Relaxed structures from a DFT study of Ir(hfac)(CO)2 adsorbed on Ir(211) precovered with 7.7 O per nm²

They can include metastable forms and reference structures, such as a clean host or a free molecule. Learned potentials proposed many of the starting structures, and made any amorphous part.

A slab (C7F6HIr121O18), relaxed in rev-vdW-DF2 with the first 60 atoms held:
153
Lattice="13.643 0 0 -2.7286 13.3674 0 0 0 27.5" pbc="T T F"
Ir 6.822 0 6
Ir -0.273 1.337 6
Ir 6.276 2.674 6
Ir -0.819 4.01 6
Ir 5.73 5.347 6
Ir -1.364 6.684 6
Ir 5.184 8.02 6
Ir -1.91 9.357 6
Ir 4.639 10.694 6
Ir -2.456 12.031 6
Ir 2.183 0.446 6.788
Ir 8.732 1.782 6.788
Ir 1.637 3.119 6.788
Ir 8.186 4.456 6.788
Ir 1.091 5.792 6.788
Ir 7.64 7.129 6.788
Ir 0.546 8.466 6.788
Ir 7.094 9.803 6.788
Ir 0 11.139 6.788
Ir 6.549 12.476 6.788
Ir 11.187 0.891 7.575
Ir 4.093 2.228 7.575
Ir 10.642 3.565 7.575
Ir 3.547 4.901 7.575
Ir 10.096 6.238 7.575
Ir 3.002 7.575 7.575
Ir 9.55 8.912 7.575
Ir 2.456 10.248 7.575
Ir 9.004 11.585 7.575
Ir 1.91 12.922 7.575
Ir 0 0 8.363
Ir 6.549 1.337 8.363
Ir -0.546 2.674 8.363
Ir 6.003 4.01 8.363
Ir -1.091 5.347 8.363
Ir 5.457 6.684 8.363
Ir -1.637 8.02 8.363
Ir 4.912 9.357 8.363
Ir -2.183 10.694 8.363
Ir 4.366 12.031 8.363
Ir 9.004 0.446 9.151
Ir 1.91 1.782 9.151
Ir 8.459 3.119 9.151
Ir 1.364 4.456 9.151
Ir 7.913 5.792 9.151
Ir 0.819 7.129 9.151
Ir 7.367 8.466 9.151
Ir 0.273 9.803 9.151
Ir 6.822 11.139 9.151
Ir -0.273 12.476 9.151
Ir 4.366 0.891 9.938
Ir 10.914 2.228 9.938
Ir 3.82 3.565 9.938
Ir 10.369 4.901 9.938
Ir 3.274 6.238 9.938
Ir 9.823 7.575 9.938
Ir 2.729 8.912 9.938
Ir 9.277 10.248 9.938
Ir 2.183 11.585 9.938
Ir 8.732 12.922 9.938
Ir 13.343 1.323 10.707
Ir 6.255 2.664 10.697
Ir 12.798 4.019 10.714
Ir 5.703 5.352 10.713
Ir 12.259 6.674 10.724
Ir 5.165 8.009 10.701
Ir 11.718 9.356 10.701
Ir 4.625 10.704 10.707
Ir 11.162 12.03 10.72
Ir 4.068 13.353 10.715
Ir 2.163 0.452 11.446
Ir 1.085 5.804 11.428
Ir 6.552 12.48 11.43
Ir 8.709 1.782 11.508
Ir 1.606 3.123 11.491
Ir 8.152 4.449 11.482
Ir 7.628 7.111 11.474
Ir 7.074 9.795 11.495
Ir -0.031 11.149 11.51
Ir 0.518 8.493 11.552
Ir 11.172 0.891 12.303
Ir 4.085 2.23 12.291
Ir 10.656 3.566 12.283
Ir 3.539 4.901 12.296
Ir 10.098 6.224 12.288
Ir 2.99 7.578 12.294
Ir 9.535 8.905 12.291
Ir 2.482 10.245 12.283
Ir 9.009 11.588 12.306
Ir 1.909 12.897 12.317
Ir 6.544 1.346 13.072
Ir 13.084 2.672 13.069
Ir 5.975 3.976 13.054
Ir 11.977 8.026 13.066
Ir 4.899 9.362 13.055
Ir 11.442 10.67 13.072
Ir 4.365 12.03 13.13
Ir 10.869 13.356 13.139
Ir 12.491 5.334 13.204
Ir 5.427 6.672 13.161
Ir 8.983 0.474 13.817
Ir 1.901 1.817 13.8
Ir 8.418 3.087 13.832
Ir 1.338 4.423 13.811
Ir 0.816 7.087 13.788
Ir 7.369 8.494 13.809
Ir 6.821 11.102 13.817
Ir 7.874 5.755 13.864
Ir -0.269 12.474 13.878
Ir 0.205 9.723 13.99
Ir 4.432 0.817 14.627
Ir 3.812 3.629 14.645
Ir 2.813 8.838 14.625
Ir 2.099 11.632 14.626
Ir 10.955 2.182 14.665
Ir 10.351 4.887 14.673
Ir 3.276 6.234 14.699
Ir 9.908 7.616 14.665
Ir 9.284 10.215 14.663
Ir 8.714 12.941 14.665
O 1.069 0.281 14.847
O 0.018 5.547 14.893
O 6.542 7 14.878
O 5.501 12.259 14.869
O 8.356 4.409 15.347
O 3.097 10.421 15.747
O 4.634 2.242 15.809
O 11.16 3.619 15.91
C -0.341 9.279 15.858
O 11.47 0.927 16.047
O 3.845 4.937 16.037
O 10.52 6.35 15.956
O 9.915 8.998 16.013
O 9.321 11.641 15.963
O 3.249 7.633 16.056
Ir 0.057 11.258 16.275
O -0.715 8.382 16.516
O 0.141 13.209 17.061
F 1.949 2.653 17.185
O -1.829 11.004 17.331
C 1.069 10.635 17.733
C 1.974 0.37 17.816
C -2.36 11.881 18.062
C 2.299 1.829 18.207
C -1.931 13.196 18.305
F 3.605 1.984 18.458
F 9.585 10.233 18.499
O 1.747 10.274 18.584
C 10.06 11.411 18.895
F 9.07 12.326 18.861
H 0.188 0.446 18.959
F 1.61 2.222 19.296
F 10.467 11.292 20.189

A slab (C7F6HIr121O18), relaxed in rev-vdW-DF2 with the first 60 atoms held:
153
Lattice="13.643 0 0 -2.7286 13.3674 0 0 0 27.5" pbc="T T F"
Ir 6.822 0 6
Ir -0.273 1.337 6
Ir 6.276 2.674 6
Ir -0.819 4.01 6
Ir 5.73 5.347 6
Ir -1.364 6.684 6
Ir 5.184 8.02 6
Ir -1.91 9.357 6
Ir 4.639 10.694 6
Ir -2.456 12.031 6
Ir 2.183 0.446 6.788
Ir 8.732 1.782 6.788
Ir 1.637 3.119 6.788
Ir 8.186 4.456 6.788
Ir 1.091 5.792 6.788
Ir 7.64 7.129 6.788
Ir 0.546 8.466 6.788
Ir 7.094 9.803 6.788
Ir 0 11.139 6.788
Ir 6.549 12.476 6.788
Ir 11.187 0.891 7.575
Ir 4.093 2.228 7.575
Ir 10.642 3.565 7.575
Ir 3.547 4.901 7.575
Ir 10.096 6.238 7.575
Ir 3.002 7.575 7.575
Ir 9.55 8.912 7.575
Ir 2.456 10.248 7.575
Ir 9.004 11.585 7.575
Ir 1.91 12.922 7.575
Ir 0 0 8.363
Ir 6.549 1.337 8.363
Ir -0.546 2.674 8.363
Ir 6.003 4.01 8.363
Ir -1.091 5.347 8.363
Ir 5.457 6.684 8.363
Ir -1.637 8.02 8.363
Ir 4.912 9.357 8.363
Ir -2.183 10.694 8.363
Ir 4.366 12.031 8.363
Ir 9.004 0.446 9.151
Ir 1.91 1.782 9.151
Ir 8.459 3.119 9.151
Ir 1.364 4.456 9.151
Ir 7.913 5.792 9.151
Ir 0.819 7.129 9.151
Ir 7.367 8.466 9.151
Ir 0.273 9.803 9.151
Ir 6.822 11.139 9.151
Ir -0.273 12.476 9.151
Ir 4.366 0.891 9.938
Ir 10.914 2.228 9.938
Ir 3.82 3.565 9.938
Ir 10.369 4.901 9.938
Ir 3.274 6.238 9.938
Ir 9.823 7.575 9.938
Ir 2.729 8.912 9.938
Ir 9.277 10.248 9.938
Ir 2.183 11.585 9.938
Ir 8.732 12.922 9.938
Ir 6.801 0.001 10.717
Ir 13.35 1.322 10.707
Ir 6.244 2.673 10.743
Ir 12.796 4.005 10.705
Ir 12.262 6.688 10.724
Ir 5.161 8.005 10.713
Ir 11.711 9.352 10.694
Ir 4.65 10.685 10.679
Ir 11.17 12.022 10.72
Ir 5.704 5.348 10.758
Ir 7.639 7.119 11.445
Ir 2.162 0.466 11.474
Ir 8.726 1.777 11.498
Ir 1.601 3.119 11.529
Ir 8.158 4.453 11.477
Ir 1.063 5.769 11.47
Ir 0.526 8.447 11.473
Ir 7.086 9.797 11.478
Ir -0.024 11.141 11.476
Ir 6.531 12.469 11.48
Ir 3.529 4.918 12.25
Ir 11.163 0.884 12.305
Ir 4.098 2.231 12.288
Ir 10.648 3.56 12.275
Ir 10.095 6.241 12.291
Ir 3.022 7.6 12.32
Ir 9.511 8.905 12.298
Ir 2.461 10.252 12.28
Ir 9.003 11.573 12.292
Ir 1.918 12.916 12.283
Ir 6.571 1.329 13.121
Ir 13.069 2.663 13.058
Ir 6.036 3.992 13.111
Ir 12.514 5.351 13.077
Ir 11.966 7.97 13.147
Ir 4.912 9.396 13.062
Ir 11.443 10.718 13.14
Ir 4.37 12.013 13.097
Ir 10.915 13.349 13.064
Ir 5.384 6.677 13.2
Ir 8.501 3.11 13.832
Ir 0.823 7.122 13.792
Ir 7.328 8.446 13.778
Ir 0.301 9.797 13.762
Ir 6.809 11.006 13.826
Ir -0.298 12.467 13.803
Ir 8.961 0.556 13.883
Ir 1.846 1.76 13.884
Ir 1.216 4.45 13.922
Ir 7.899 5.819 13.854
Ir 2.166 11.551 14.536
Ir 3.166 6.319 14.63
Ir 2.736 8.95 14.613
O -1.471 9.438 14.603
Ir 4.29 0.868 14.661
Ir 11.048 2.21 14.676
Ir 10.502 4.909 14.67
Ir 9.799 7.579 14.68
Ir 9.242 10.208 14.677
Ir 9.097 12.965 14.735
Ir 3.815 3.524 14.799
O 6.499 6.936 14.898
O 5.702 3.771 14.995
O 7.036 12.525 15.081
O 2.381 0.421 15.348
O 1.911 3.177 15.348
O 8.421 4.436 15.298
O 1.171 5.919 15.356
Ir 3.984 13.362 15.425
O 11.778 1.036 16.016
O 11.182 3.629 15.959
O 3.809 5.159 15.952
O 10.556 6.366 15.954
O 9.584 11.588 15.98
O 9.592 8.908 16.071
C 5.066 0.562 16.518
C 7.716 1.185 16.509
C 3.62 9.407 16.546
O 1.768 10.999 16.454
C 2.192 9.74 16.587
O 4.659 11.649 16.64
C 4.647 10.417 16.798
H 3.88 8.444 16.993
F 6.259 8.662 17.138
F 0.019 8.874 17.058
O 8.258 1.848 17.275
C 1.286 8.908 17.509
F 6.911 10.707 17.541
O 4.726 0.663 17.633
F 1.731 7.64 17.638
C 5.873 9.871 17.6
F 1.278 9.473 18.738
F 5.499 9.728 18.893

A slab (C7F6HIr121O18), relaxed in rev-vdW-DF2 with the first 60 atoms held:
153
Lattice="13.643 0 0 -2.7286 13.3674 0 0 0 27.5" pbc="T T F"
Ir 6.822 0 6
Ir -0.273 1.337 6
Ir 6.276 2.674 6
Ir -0.819 4.01 6
Ir 5.73 5.347 6
Ir -1.364 6.684 6
Ir 5.184 8.02 6
Ir -1.91 9.357 6
Ir 4.639 10.694 6
Ir -2.456 12.031 6
Ir 2.183 0.446 6.788
Ir 8.732 1.782 6.788
Ir 1.637 3.119 6.788
Ir 8.186 4.456 6.788
Ir 1.091 5.792 6.788
Ir 7.64 7.129 6.788
Ir 0.546 8.466 6.788
Ir 7.094 9.803 6.788
Ir 0 11.139 6.788
Ir 6.549 12.476 6.788
Ir 11.187 0.891 7.575
Ir 4.093 2.228 7.575
Ir 10.642 3.565 7.575
Ir 3.547 4.901 7.575
Ir 10.096 6.238 7.575
Ir 3.002 7.575 7.575
Ir 9.55 8.912 7.575
Ir 2.456 10.248 7.575
Ir 9.004 11.585 7.575
Ir 1.91 12.922 7.575
Ir 0 0 8.363
Ir 6.549 1.337 8.363
Ir -0.546 2.674 8.363
Ir 6.003 4.01 8.363
Ir -1.091 5.347 8.363
Ir 5.457 6.684 8.363
Ir -1.637 8.02 8.363
Ir 4.912 9.357 8.363
Ir -2.183 10.694 8.363
Ir 4.366 12.031 8.363
Ir 9.004 0.446 9.151
Ir 1.91 1.782 9.151
Ir 8.459 3.119 9.151
Ir 1.364 4.456 9.151
Ir 7.913 5.792 9.151
Ir 0.819 7.129 9.151
Ir 7.367 8.466 9.151
Ir 0.273 9.803 9.151
Ir 6.822 11.139 9.151
Ir -0.273 12.476 9.151
Ir 4.366 0.891 9.938
Ir 10.914 2.228 9.938
Ir 3.82 3.565 9.938
Ir 10.369 4.901 9.938
Ir 3.274 6.238 9.938
Ir 9.823 7.575 9.938
Ir 2.729 8.912 9.938
Ir 9.277 10.248 9.938
Ir 2.183 11.585 9.938
Ir 8.732 12.922 9.938
Ir 6.796 0.004 10.71
Ir 13.345 1.341 10.716
Ir 6.254 2.661 10.705
Ir 12.801 3.997 10.71
Ir 5.706 5.347 10.719
Ir 12.254 6.683 10.704
Ir 5.159 8.017 10.726
Ir 11.704 9.342 10.713
Ir 4.62 10.681 10.706
Ir 11.165 12.027 10.694
Ir 8.72 1.779 11.436
Ir 7.625 7.129 11.447
Ir 0.524 8.459 11.438
Ir 2.147 0.447 11.485
Ir 1.632 3.126 11.456
Ir 8.174 4.448 11.503
Ir 1.063 5.786 11.496
Ir 7.084 9.797 11.467
Ir -0.026 11.124 11.48
Ir 6.523 12.479 11.495
Ir 11.191 0.894 12.305
Ir 4.112 2.222 12.309
Ir 10.639 3.56 12.304
Ir 3.556 4.902 12.344
Ir 10.104 6.236 12.306
Ir 3.001 7.575 12.287
Ir 9.525 8.905 12.304
Ir 2.444 10.246 12.292
Ir 8.994 11.588 12.289
Ir 1.922 12.913 12.273
Ir 6.01 3.99 13.061
Ir 12.538 5.344 13.07
Ir 5.441 6.654 13.137
Ir 11.954 8.025 13.146
Ir 11.443 10.717 13.081
Ir 4.354 12.034 13.068
Ir 10.911 13.342 13.072
Ir 6.541 1.328 13.164
Ir 13.076 2.655 13.166
Ir 4.858 9.365 13.157
Ir 9.007 0.416 13.82
Ir 1.955 1.757 13.834
Ir 8.444 3.13 13.815
Ir 1.341 4.492 13.82
Ir 7.931 5.771 13.795
Ir 0.782 7.098 13.815
Ir 0.236 9.819 13.801
Ir 6.831 11.19 13.811
Ir -0.313 12.438 13.767
Ir 7.381 8.453 13.882
Ir 4.268 0.851 14.572
Ir 3.165 6.35 14.618
Ir 2.179 11.519 14.643
Ir 10.917 2.242 14.677
Ir 3.9 3.414 14.678
Ir 10.372 4.86 14.661
Ir 9.824 7.623 14.675
Ir 2.704 8.931 14.696
Ir 9.367 10.252 14.672
Ir 8.765 12.917 14.666
O 6.008 9.678 14.847
O 7.684 1.565 14.901
O 0.604 2.889 14.871
O 6.561 6.804 14.871
O -0.535 8.25 14.86
O 4.1 5.026 15.67
O 10.508 6.316 15.922
O 2.223 13.041 15.883
O 11.569 0.958 15.973
O 9.421 11.674 15.983
O 10.865 3.616 16.053
O 3.201 7.622 16.057
O 9.819 8.976 16.056
O 2.687 10.32 16.052
F 4.879 13.097 17.204
O 2.173 0.193 17.439
C 2.868 1.107 17.391
Ir 3.956 2.621 17.487
C 2.417 3.671 17.54
F 9.148 1.222 17.616
O 1.487 4.339 17.611
F 8.097 5.952 17.563
O 5.67 1.526 17.659
C 6.872 1.951 17.721
C 7.307 3.276 17.74
H 8.374 3.49 17.743
F 6.054 6.68 17.834
C 7.9 0.819 17.928
O 5.122 4.24 17.922
C 6.393 4.318 17.901
C 6.926 5.736 18.2
F 7.888 0.471 19.239
F 7.148 5.851 19.533

A slab (C7F6HIr121O18), relaxed in rev-vdW-DF2 with the first 60 atoms held:
153
Lattice="13.643 0 0 -2.7286 13.3674 0 0 0 27.5" pbc="T T F"
Ir 6.822 0 6
Ir -0.273 1.337 6
Ir 6.276 2.674 6
Ir -0.819 4.01 6
Ir 5.73 5.347 6
Ir -1.364 6.684 6
Ir 5.184 8.02 6
Ir -1.91 9.357 6
Ir 4.639 10.694 6
Ir -2.456 12.031 6
Ir 2.183 0.446 6.788
Ir 8.732 1.782 6.788
Ir 1.637 3.119 6.788
Ir 8.186 4.456 6.788
Ir 1.091 5.792 6.788
Ir 7.64 7.129 6.788
Ir 0.546 8.466 6.788
Ir 7.094 9.803 6.788
Ir 0 11.139 6.788
Ir 6.549 12.476 6.788
Ir 11.187 0.891 7.575
Ir 4.093 2.228 7.575
Ir 10.642 3.565 7.575
Ir 3.547 4.901 7.575
Ir 10.096 6.238 7.575
Ir 3.002 7.575 7.575
Ir 9.55 8.912 7.575
Ir 2.456 10.248 7.575
Ir 9.004 11.585 7.575
Ir 1.91 12.922 7.575
Ir 0 0 8.363
Ir 6.549 1.337 8.363
Ir -0.546 2.674 8.363
Ir 6.003 4.01 8.363
Ir -1.091 5.347 8.363
Ir 5.457 6.684 8.363
Ir -1.637 8.02 8.363
Ir 4.912 9.357 8.363
Ir -2.183 10.694 8.363
Ir 4.366 12.031 8.363
Ir 9.004 0.446 9.151
Ir 1.91 1.782 9.151
Ir 8.459 3.119 9.151
Ir 1.364 4.456 9.151
Ir 7.913 5.792 9.151
Ir 0.819 7.129 9.151
Ir 7.367 8.466 9.151
Ir 0.273 9.803 9.151
Ir 6.822 11.139 9.151
Ir -0.273 12.476 9.151
Ir 4.366 0.891 9.938
Ir 10.914 2.228 9.938
Ir 3.82 3.565 9.938
Ir 10.369 4.901 9.938
Ir 3.274 6.238 9.938
Ir 9.823 7.575 9.938
Ir 2.729 8.912 9.938
Ir 9.277 10.248 9.938
Ir 2.183 11.585 9.938
Ir 8.732 12.922 9.938
Ir 6.802 0.001 10.715
Ir 13.343 1.32 10.73
Ir 6.266 2.67 10.718
Ir 12.804 3.988 10.706
Ir 5.721 5.349 10.729
Ir 12.257 6.677 10.689
Ir 5.163 8.007 10.718
Ir 11.71 9.36 10.705
Ir 4.627 10.682 10.693
Ir 11.156 12.027 10.736
Ir 8.18 4.457 11.447
Ir 7.644 7.128 11.44
Ir 2.172 0.449 11.487
Ir 8.723 1.77 11.492
Ir 1.612 3.121 11.499
Ir 1.06 5.778 11.486
Ir 0.521 8.447 11.498
Ir 7.085 9.803 11.478
Ir -0.02 11.132 11.466
Ir 6.539 12.47 11.476
Ir 11.159 0.891 12.322
Ir 4.11 2.256 12.277
Ir 10.64 3.562 12.296
Ir 3.558 4.919 12.252
Ir 10.066 6.234 12.297
Ir 3.015 7.601 12.31
Ir 9.55 8.914 12.301
Ir 2.45 10.241 12.287
Ir 8.993 11.567 12.309
Ir 1.898 12.917 12.28
Ir 0.045 0.012 13.048
Ir 12.506 5.364 13.042
Ir 6.542 1.315 13.118
Ir 13.032 2.69 13.129
Ir 11.989 7.972 13.06
Ir 4.919 9.389 13.076
Ir 4.348 12.01 13.091
Ir 5.983 3.986 13.164
Ir 5.396 6.692 13.196
Ir 11.429 10.658 13.15
Ir 8.479 3.12 13.771
Ir 0.795 7.146 13.842
Ir 7.354 8.474 13.771
Ir 0.257 9.739 13.786
Ir 6.777 11.032 13.817
Ir 8.915 0.486 13.871
Ir 1.965 1.838 13.889
Ir 1.28 4.461 13.886
Ir 7.925 5.803 13.877
Ir -0.272 12.45 13.861
Ir 2.203 11.565 14.543
Ir 3.849 3.574 14.638
Ir 3.195 6.316 14.619
Ir 2.74 8.954 14.63
Ir 4.311 0.952 14.676
Ir 10.855 2.219 14.686
Ir 10.455 4.954 14.663
Ir 9.931 7.562 14.666
Ir 9.238 10.203 14.691
O 0.461 2.833 14.853
O 7.133 4.155 14.881
O 6.544 6.983 14.882
O -1.09 10.851 14.859
Ir 8.76 12.913 14.89
O 10.637 13.345 14.919
O 6.801 12.452 15.217
Ir 6.683 0.022 15.445
O 2.431 0.51 15.365
O 1.248 5.899 15.363
O 3.972 5.003 15.844
O 10.954 3.66 15.986
O 10.465 6.305 16.036
O 9.864 8.924 16.012
O 11.22 1.037 16.138
O 9.162 11.456 16.126
O 1.733 11.013 16.434
C 5.026 0.611 16.535
C 7.643 1.262 16.506
C 3.587 9.43 16.572
C 2.154 9.75 16.577
O 4.575 11.691 16.71
C 4.585 10.46 16.864
H 3.846 8.473 17.033
F -0.027 8.878 17.015
F 6.331 8.835 17.105
O 8.153 1.974 17.249
C 1.232 8.925 17.489
F 1.681 7.659 17.637
O 4.69 0.683 17.654
C 5.79 9.923 17.702
F 6.734 10.846 17.862
F 1.196 9.499 18.712
F 5.334 9.544 18.92

A slab (C7F6HIr121O18), relaxed in rev-vdW-DF2 with the first 60 atoms held:
153
Lattice="13.643 0 0 -2.7286 13.3674 0 0 0 27.5" pbc="T T F"
Ir 6.822 0 6
Ir -0.273 1.337 6
Ir 6.276 2.674 6
Ir -0.819 4.01 6
Ir 5.73 5.347 6
Ir -1.364 6.684 6
Ir 5.184 8.02 6
Ir -1.91 9.357 6
Ir 4.639 10.694 6
Ir -2.456 12.031 6
Ir 2.183 0.446 6.788
Ir 8.732 1.782 6.788
Ir 1.637 3.119 6.788
Ir 8.186 4.456 6.788
Ir 1.091 5.792 6.788
Ir 7.64 7.129 6.788
Ir 0.546 8.466 6.788
Ir 7.094 9.803 6.788
Ir 0 11.139 6.788
Ir 6.549 12.476 6.788
Ir 11.187 0.891 7.575
Ir 4.093 2.228 7.575
Ir 10.642 3.565 7.575
Ir 3.547 4.901 7.575
Ir 10.096 6.238 7.575
Ir 3.002 7.575 7.575
Ir 9.55 8.912 7.575
Ir 2.456 10.248 7.575
Ir 9.004 11.585 7.575
Ir 1.91 12.922 7.575
Ir 0 0 8.363
Ir 6.549 1.337 8.363
Ir -0.546 2.674 8.363
Ir 6.003 4.01 8.363
Ir -1.091 5.347 8.363
Ir 5.457 6.684 8.363
Ir -1.637 8.02 8.363
Ir 4.912 9.357 8.363
Ir -2.183 10.694 8.363
Ir 4.366 12.031 8.363
Ir 9.004 0.446 9.151
Ir 1.91 1.782 9.151
Ir 8.459 3.119 9.151
Ir 1.364 4.456 9.151
Ir 7.913 5.792 9.151
Ir 0.819 7.129 9.151
Ir 7.367 8.466 9.151
Ir 0.273 9.803 9.151
Ir 6.822 11.139 9.151
Ir -0.273 12.476 9.151
Ir 4.366 0.891 9.938
Ir 10.914 2.228 9.938
Ir 3.82 3.565 9.938
Ir 10.369 4.901 9.938
Ir 3.274 6.238 9.938
Ir 9.823 7.575 9.938
Ir 2.729 8.912 9.938
Ir 9.277 10.248 9.938
Ir 2.183 11.585 9.938
Ir 8.732 12.922 9.938
Ir 13.345 1.325 10.709
Ir 6.253 2.669 10.697
Ir 12.793 4.012 10.71
Ir 5.701 5.352 10.716
Ir 12.256 6.673 10.719
Ir 5.16 8.009 10.709
Ir 11.712 9.353 10.695
Ir 4.608 10.696 10.713
Ir 11.16 12.034 10.716
Ir 4.068 13.356 10.717
Ir 2.172 0.444 11.448
Ir 1.076 5.788 11.44
Ir 6.535 12.471 11.439
Ir 8.707 1.77 11.489
Ir 1.61 3.117 11.5
Ir 8.151 4.457 11.479
Ir 7.627 7.126 11.45
Ir 0.524 8.455 11.49
Ir 7.067 9.801 11.501
Ir -0.032 11.141 11.481
Ir 11.179 0.889 12.3
Ir 4.086 2.232 12.292
Ir 10.651 3.572 12.296
Ir 3.549 4.903 12.306
Ir 10.095 6.231 12.297
Ir 2.996 7.573 12.302
Ir 9.545 8.918 12.289
Ir 2.469 10.253 12.301
Ir 9.01 11.589 12.311
Ir 1.909 12.912 12.299
Ir 6.529 1.358 13.082
Ir 13.082 2.672 13.071
Ir 6.009 3.98 13.087
Ir 11.993 8.047 13.089
Ir 4.897 9.35 13.071
Ir -2.175 10.667 13.087
Ir 12.526 5.347 13.167
Ir 5.426 6.667 13.168
Ir 4.343 12.027 13.171
Ir 10.889 13.357 13.161
Ir 8.977 0.461 13.807
Ir 1.901 1.821 13.821
Ir 8.446 3.116 13.769
Ir 1.368 4.42 13.824
Ir 7.901 5.75 13.81
Ir 0.797 7.144 13.81
Ir 7.363 8.503 13.824
Ir 0.267 9.802 13.772
Ir 6.82 11.11 13.82
Ir -0.283 12.445 13.81
Ir 9.898 7.591 14.647
Ir 9.29 10.208 14.644
Ir 4.444 0.899 14.665
Ir 10.899 2.202 14.664
Ir 3.835 3.551 14.668
Ir 10.31 4.887 14.665
Ir 3.268 6.254 14.673
Ir 2.719 8.877 14.662
Ir 2.114 11.604 14.67
Ir 8.719 12.985 14.658
O 1.143 0.247 14.866
O 0.041 5.568 14.881
O 6.609 6.934 14.87
O 5.494 12.255 14.883
O 9.426 11.659 15.892
O 4.471 2.309 15.994
O 10.946 3.625 15.969
O 3.873 4.961 15.982
O 10.384 6.295 15.988
O 3.247 7.633 16.038
O 2.757 10.31 15.954
O 2.147 12.97 16.034
O 11.403 0.952 16.052
O 9.733 8.946 16.08
O -0.061 7.974 17.439
F 6.709 11.231 17.452
O -1.35 12 17.535
F 7.76 5.475 17.562
C -1.052 8.506 17.677
C -1.864 10.99 17.717
Ir 10.97 9.343 18.028
O 10.11 7.538 18.502
C 7.823 8.262 18.532
O 9.182 10.242 18.491
C 8.86 7.323 18.558
H 6.796 7.905 18.573
C 8.061 9.634 18.553
C 6.866 10.605 18.642
C 8.461 5.835 18.668
F 9.524 5.036 18.779
F 5.714 9.965 18.928
F 7.08 11.539 19.585
F 7.659 5.64 19.741

A slab (C7F6HIr121O18), relaxed in rev-vdW-DF2 with the first 60 atoms held:
153
Lattice="13.643 0 0 -2.7286 13.3674 0 0 0 27.5" pbc="T T F"
Ir 6.822 0 6
Ir -0.273 1.337 6
Ir 6.276 2.674 6
Ir -0.819 4.01 6
Ir 5.73 5.347 6
Ir -1.364 6.684 6
Ir 5.184 8.02 6
Ir -1.91 9.357 6
Ir 4.639 10.694 6
Ir -2.456 12.031 6
Ir 2.183 0.446 6.788
Ir 8.732 1.782 6.788
Ir 1.637 3.119 6.788
Ir 8.186 4.456 6.788
Ir 1.091 5.792 6.788
Ir 7.64 7.129 6.788
Ir 0.546 8.466 6.788
Ir 7.094 9.803 6.788
Ir 0 11.139 6.788
Ir 6.549 12.476 6.788
Ir 11.187 0.891 7.575
Ir 4.093 2.228 7.575
Ir 10.642 3.565 7.575
Ir 3.547 4.901 7.575
Ir 10.096 6.238 7.575
Ir 3.002 7.575 7.575
Ir 9.55 8.912 7.575
Ir 2.456 10.248 7.575
Ir 9.004 11.585 7.575
Ir 1.91 12.922 7.575
Ir 0 0 8.363
Ir 6.549 1.337 8.363
Ir -0.546 2.674 8.363
Ir 6.003 4.01 8.363
Ir -1.091 5.347 8.363
Ir 5.457 6.684 8.363
Ir -1.637 8.02 8.363
Ir 4.912 9.357 8.363
Ir -2.183 10.694 8.363
Ir 4.366 12.031 8.363
Ir 9.004 0.446 9.151
Ir 1.91 1.782 9.151
Ir 8.459 3.119 9.151
Ir 1.364 4.456 9.151
Ir 7.913 5.792 9.151
Ir 0.819 7.129 9.151
Ir 7.367 8.466 9.151
Ir 0.273 9.803 9.151
Ir 6.822 11.139 9.151
Ir -0.273 12.476 9.151
Ir 4.366 0.891 9.938
Ir 10.914 2.228 9.938
Ir 3.82 3.565 9.938
Ir 10.369 4.901 9.938
Ir 3.274 6.238 9.938
Ir 9.823 7.575 9.938
Ir 2.729 8.912 9.938
Ir 9.277 10.248 9.938
Ir 2.183 11.585 9.938
Ir 8.732 12.922 9.938
Ir 13.35 1.334 10.694
Ir 6.245 2.664 10.693
Ir 12.794 4.017 10.721
Ir 5.699 5.354 10.718
Ir 12.258 6.67 10.725
Ir 5.161 8.012 10.711
Ir 11.713 9.351 10.696
Ir 4.616 10.696 10.708
Ir 11.169 12.024 10.692
Ir 4.076 13.358 10.71
Ir 1.085 5.8 11.432
Ir 6.534 12.478 11.448
Ir 2.168 0.433 11.478
Ir 8.703 1.782 11.512
Ir 1.606 3.123 11.488
Ir 8.149 4.446 11.484
Ir 7.621 7.11 11.477
Ir 0.516 8.475 11.528
Ir 7.065 9.795 11.497
Ir -0.025 11.139 11.487
Ir 11.185 0.882 12.293
Ir 4.095 2.217 12.287
Ir 10.656 3.564 12.291
Ir 3.534 4.901 12.304
Ir 10.095 6.222 12.289
Ir 2.989 7.582 12.305
Ir 9.533 8.908 12.275
Ir 2.452 10.26 12.286
Ir 9.01 11.593 12.286
Ir 1.918 12.912 12.3
Ir 0.029 0.012 13.05
Ir -2.181 10.708 13.038
Ir 6.537 1.359 13.073
Ir 13.096 2.643 13.079
Ir 5.97 3.977 13.064
Ir 11.967 8.032 13.069
Ir 4.891 9.364 13.075
Ir 12.499 5.334 13.209
Ir 5.4 6.662 13.158
Ir 4.351 12.021 13.162
Ir 9.006 0.471 13.816
Ir 1.907 1.787 13.772
Ir 8.427 3.081 13.835
Ir 1.336 4.434 13.799
Ir 0.795 7.113 13.804
Ir 7.371 8.483 13.814
Ir 6.88 11.093 13.846
Ir -0.292 12.488 13.828
Ir 7.864 5.75 13.862
Ir 0.18 9.791 13.905
Ir 4.368 0.937 14.648
Ir 9.304 10.206 14.612
Ir 2.169 11.544 14.638
Ir 8.917 12.957 14.641
Ir 10.958 2.152 14.673
Ir 3.796 3.563 14.669
Ir 10.346 4.879 14.669
Ir 3.252 6.235 14.673
Ir 9.881 7.609 14.675
Ir 2.699 8.911 14.667
O 0.008 5.562 14.899
O 6.53 6.993 14.866
O 5.551 12.243 14.857
O 8.355 4.408 15.348
O 10.166 11.686 15.66
C -0.767 9.748 15.834
O 11.141 3.601 15.903
O 10.536 6.353 15.945
O 2.341 13.023 15.892
O 11.581 0.899 16.04
O 4.39 2.299 16.011
O 3.782 4.945 16.01
O 3.24 7.631 16.007
O 9.851 9.02 16.016
O 2.698 10.297 16.017
Ir -1.36 11.666 16.15
O -0.734 8.789 16.518
O 0.897 0.33 16.576
F 0.312 2.88 16.678
C 0.163 11.813 17.188
C 0.264 0.681 17.626
C 0.25 2.212 17.845
O 11.298 11.044 17.936
O 0.939 11.887 18.03
F 12.805 2.62 18.517
F 1.348 2.544 18.57
C 10.595 13.254 18.614
C 10.673 11.861 18.681
F 8.801 10.536 19.235
H 12.773 0.396 19.4
C 9.881 11.129 19.791
F 10.635 10.185 20.374
F 9.445 11.975 20.749
